Simulation summary

The reaction O-H* + Si2H6 → O-SiH3* + SiH4 on non-crystalline HfO2 with 6.7 surface OH groups per square nanometer (1.19 nm² periodic slab model) was studied in ωB97M-V//r2SCAN+rVV10 (remark: not checked against measurements; one patch of a glass that a learned potential made), where its reaction energy before product desorption, relative to the separated reactants equals -1.65 eV, its ΔEr for non-interacting reactants going to non-interacting products equals -1.16 eV and its desorption energy E_des of the gas-phase product equals 0.49 eV.
Within rev-vdW-DF2//r2SCAN+rVV10, the reaction [C4H9S]* + GaCl3 → Cl* + [C4H9S]GaCl2 at a full inhibitor layer of butanethiol (bound by BuSH → C4H9S* + ½ H2; 5.6 per nm²), less one molecule per cell, on clean TiN(100) (1.78 nm² periodic slab model) (remark: not checked against measurements; the reference layer relaxed to a lower form) is found to have a ΔEr for non-interacting reactants going to non-interacting products of -0.01 eV.
Within rev-vdW-DF2//r2SCAN+rVV10, the reaction Hf(NEtMe)4 → Hf(NEtMe)3* + NEtMe* (opening one of the surface's Si-O bonds; Hf(NEtMe)4 = tetrakis(ethylmethylamido)hafnium) on a-SiO2 substrate with 4.1 Si-CH3 sites per square nanometre (1.45 nm² periodic slab model) (remark: not checked against measurements; may include the release of crowding strain; one patch of a glass that a learned potential made; the slab may have a lower form) is found to have an energy of the adsorbed products relative to the separated reactants, with surface annealing of -0.38 eV.
The reaction [C6H6N]* + MoO2Cl2 → Cl* + [C6H6N]MoO2Cl* at a full inhibitor layer of aniline (bound by aniline → C6H6N* + ½ H2; 2.7 per nm²) on clean W(110) (1.48 nm² periodic slab model) was studied in r2SCAN+rVV10 (remark: not checked against measurements), where its reaction energy before product desorption, relative to the separated reactants equals -0.80 eV.